Simulation summary

formula & space group & system & method & result \\
\hline
Ti3W5 & Im-3m & - & PET-MAD-S 1.6 (machine-learned potential) & Hill shear modulus 60.41 GPa; E_Hill 165.2 GPa; single-crystal elastic constant C11 273.9 GPa; single-crystal elastic constant C12 174.4 GPa; single-crystal elastic constant C44 68.79 GPa; Poisson's ratio (Hill) 0.367 \\
Mg2Zn3O5 & I4/mmm & +3% (001) biaxial strain, out-of-plane dimension fixed & PET-OMAD-S+D3(BJ) (machine-learned potential) & elastic strain energy 19.75 meV/atom; mean in-plane stress σ∥ (positive = tensile) 9.906 GPa \\
TaPd4 & I4/m & - & MACE-MPA-0 (machine-learned potential) & bulk modulus B0 191 GPa \\
ScGa4AlSb6 & P3m1 & - & DFT (PBEsol) & heat of formation -0.15 eV/atom \\